Simulation summary

HfO2/SiO2 on Si0.75Ge0.25(001) strained to Si, O atom (bonded to 2 Si at 1.59 to 1.66 Å with an angle of 150°; 2.5 Å from the defect's centre; 1.0 Å into the amorphous SiO2 from the Si0.75Ge0.25/SiO2 interface at the channel's upper face) at an O vacancy with added F (charge -1; 0.6 Å into the amorphous SiO2 from the Si0.75Ge0.25/SiO2 interface at the channel's upper face) in a stack
functional: r²SCAN ΔSCF on HSE06 geometries
remark: atoms' shifts narrowly missed their lab check; one small model of the interface; the alloy is an ordered stand-in
defect-induced shift in the O 1s binding energy of the same atom: -0.46 eV

bare hexagonal La2O3(0001), O atom (bonded to H and C, and to La of the surface; donating an H bond to O) of intact adsorbed iPrOH, coverage 0.83 per nm²
functional: r²SCAN ΔSCF on r²SCAN+rVV10 geometries
remark: not checked against measurements; a little less sure, as it converged slowly
O 1s XPS chemical shift vs. O bonded to H and C in gaseous propan-2-ol: -1.81 eV
final-state (screening) part of the O 1s shift (relative to O bonded to H and C in gaseous iPrOH): -1.84 eV